{"compound": "Sc6MnGa5", "space_group": "Immm", "method": "SevenNet-l3i5 (machine-learned potential)", "arithmetic mean of the Voigt and Reuss shear moduli [GPa]": 15.10, "Young's modulus (Voigt–Reuss–Hill average) [GPa]": 42.25, "Hill-averaged Poisson ratio": 0.399, "isotropic aggregate VP [km s⁻¹]": 4.238, "transverse elastic wave velocity in the polycrystal [km s⁻¹]": 1.737, "θD from the mean sound velocity [K]": 220.8}
{"compound": "Cu1 Na1 P1 Rb1", "space_group": "P2₁/m", "method": "DFT (r2SCAN)", "arithmetic mean of the Voigt and Reuss shear moduli [GPa]": 11.24, "Young's modulus (Voigt–Reuss–Hill average) [GPa]": 28.27, "Hill-averaged Poisson ratio": 0.258, "isotropic aggregate VP [km s⁻¹]": 3.262, "transverse elastic wave velocity in the polycrystal [km s⁻¹]": 1.864, "θD from the mean sound velocity [K]": 208.0}
{"compound": "Al1 Co2 Cu3 Ni6", "space_group": "Immm", "method": "DFT (r2SCAN)", "remark": "doubtful: it includes the strain energy of another functional's geometry", "heat of formation [eV atom⁻¹]": -0.1}
{"compound": "C3 O1 Ti4", "space_group": "R3̄m", "method": "DFT-PBEsol", "near-Fermi-level density of states (DOS, window half-width ≈ 0.4 eV) [states/eV per atom]": 0.391}
{"compound": "N8 Si1 Sn5", "space_group": "Pm", "method": "DFT-PBEsol", "calculated electronic band gap [eV]": 0.5}
{"compound": "Se4 Ti3", "space_group": "P6₃/m", "system": "Re replacing Ti, substitution level 1/12", "method": "DFT-PBEsol", "near-Fermi-level density of states (DOS, window half-width ≈ 0.4 eV) [states/eV per atom]": 0.575}
{"compound": "Cd1 Mg2 Te4 Zn1", "space_group": "Pmm2", "method": "mTASK", "electron effective mass m* [m_e]": 0.22}
{"compound": "C1 N7 Nb3 Ti5", "space_group": "Cm", "system": "Mo replacing Nb (site 2 of 2), substitution level 1/6", "method": "hybrid DFT (HSE06)", "near-Fermi-level density of states (DOS, window half-width ≈ 0.4 eV) [states/eV per atom]": 0.283}
{"compound": "Li1 Rb1 Se2 Zn1", "space_group": "I4̄m2", "method": "SCAN+rVV10", "calculated electronic band gap [eV]": 2.4}
{"compound": "Hf3MoRu2", "system": "(110) film, about 11 Å thick", "method": "DFT-PBEsol", "near-Fermi-level density of states (DOS, window half-width ≈ 0.2 eV) [states/eV per atom]": 0.972}
{"compound": "K4Ag2SbBi", "space_group": "Amm2", "system": "neutral Sb vacancy, 32-atom cell", "method": "HLE16", "remark": "doubtful", "net spin magnetization integrated over the cell [μB]": 0.998}
{"compound": "Cr6 Ge6 Zr1", "space_group": "P6/mmm", "method": "MS-PBEl", "remark": "doubtful: it includes the strain energy of another functional's geometry", "heat of formation [eV atom⁻¹]": -0.2}
{"compound": "Ag2 Ba1 Ga1 Ge1", "system": "(100) thin film, thickness ≈ 9 Å, indices referred to the ordered cell, Au substituted for the outermost Ag", "method": "mTASK", "remark": "doubtful", "near-Fermi-level density of states (DOS, window half-width ≈ 0.2 eV) [states/eV per atom]": 0.455}
{"compound": "AgCu2O4", "space_group": "C2/c", "system": "Pt substituting for Cu, 1 in 8", "method": "hybrid DFT (HSE06)", "near-Fermi-level density of states (DOS, window half-width ≈ 0.4 eV) [states/eV per atom]": 0.187}
{"compound": "Ag5 Ba1 Zn2", "space_group": "Immm", "system": "(100) surface plane, thickness t = 10.4 Å", "method": "DFT (r2SCAN)", "surface energy σ [J/m^2]": 0.7}
{"compound": "ScV2AlO6", "space_group": "R3", "system": "neutral O vacancy (site 2 of 2), 40-atom cell", "method": "DFT (r2SCAN)", "remark": "doubtful: the cells may differ in a second way, such as a distortion that only some of them made, so their differences needn't come from the stated change", "average displacement of first-nearest-neighbor atoms away from the defect site [Å]": 0.066, "maximum host-atom displacement Δr_max [Å]": 0.139}
{"compound": "C2 Ga1 Nb4", "space_group": "R3̄m", "system": "neutral Nb vacancy defect (site 2 of 2), 28-atom host supercell", "method": "DFT-PBEsol", "near-Fermi-level density of states (DOS, window half-width ≈ 0.4 eV) [states/eV per atom]": 0.464}
{"compound": "Nb1 Rh1 Se2 Te2", "space_group": "Pm", "system": "2D sheet, 1 monolayer", "method": "HSE06+D3(BJ)", "calculated electronic band gap [eV]": 0.5}
{"compound": "As7 Mg4 P1", "space_group": "P1", "method": "TASK", "remark": "doubtful", "directionally averaged hole effective mass (harmonic mean) [m_e]": 1.082}
{"compound": "Ti₂N (dititanium nitride)", "space_group": "P3̄m1", "system": "neutral N vacancy defect, 27-atom host supercell", "method": "DFT (r2SCAN)", "average displacement of first-nearest-neighbor atoms away from the defect site [Å]": 0.074, "maximum host-atom displacement Δr_max [Å]": 0.075}
{"compound": "Sb4 Sc5 Se1", "space_group": "Immm", "system": "neutral interstitial Sb, 30-atom host supercell", "method": "OFR2", "near-Fermi-level density of states (DOS, window half-width ≈ 0.4 eV) [states/eV per atom]": 0.289}
{"compound": "Cu8Li3Zn3", "space_group": "C2/m", "method": "PET-MAD-S 1.6 (machine-learned potential)", "bulk modulus B [GPa]": 96}
{"compound": "Ag4 Pd1 Sn1", "space_group": "C2/m", "method": "DFT-PBEsol", "heat of formation [eV atom⁻¹]": -0.1}
{"compound": "Au3 Cu2 Pd22 Y9", "space_group": "P1", "system": "dopants close together", "method": "SG4", "near-Fermi-level density of states (DOS, window half-width ≈ 0.4 eV) [states/eV per atom]": 0.447}
{"compound": "Mo8 Ta1", "space_group": "I4/mmm", "system": "(110) surface plane, thickness t = 6.7 Å", "method": "hybrid DFT (HSE06)", "near-Fermi-level density of states (DOS, window half-width ≈ 0.2 eV) [states/eV per atom]": 0.736}
{"compound": "D011 nickel trialuminide", "system": "Fe replacing Al (3-fold site), Fe doping level: 8.33%", "method": "DFT (r2SCAN)", "near-Fermi-level density of states (DOS, window half-width ≈ 0.4 eV) [states/eV per atom]": 0.243}
{"compound": "Au1 Ru2 Sc3", "space_group": "P4/mmm", "method": "DFT-PBEsol", "heat of formation [eV atom⁻¹]": -0.7}
{"compound": "H1 Mg2 N1", "space_group": "Fd3̄m", "method": "LC-ωPBE", "median optical excitation energy [eV]": 12.19}
{"compound": "Ag6 Ca1 La2", "space_group": "P6/mmm", "system": "(101̄0) surface plane, thickness t = 7.1 Å", "method": "r2SCAN+SOC", "electron work function [eV]": 3.5}
{"compound": "Co1 Mn1 S3", "space_group": "P2₁/m", "system": "(010) surface plane, thickness t = 6.5 Å", "method": "DFT-PBEsol", "remark": "doubtful", "near-Fermi-level density of states (DOS, window half-width ≈ 0.2 eV) [states/eV per atom]": 0.711, "spin polarisation of the electronic states near the Fermi level [%]": -1.65, "maximum spin magnetic moment on a single atom [μB]": 1.768}
{"compound": "Cu3 La2 Pt1 Y2", "space_group": "Pmm2", "method": "vdW-DF2", "near-Fermi-level density of states (DOS, window half-width ≈ 0.4 eV) [states/eV per atom]": 0.951, "ΔH_mix relative to Y₄PtCu₃ (Pmm2) and La₄PtCu₃ (Pmm2) [meV/atom]": 20.62}
{"compound": "Ga1 Mn2 W1", "space_group": "P4/mmm", "system": "(110) surface plane, thickness t = 6.3 Å", "method": "hybrid DFT (HSE06)", "remark": "doubtful: it includes the strain energy of another functional's geometry", "surface energy σ [J/m^2]": 1.6}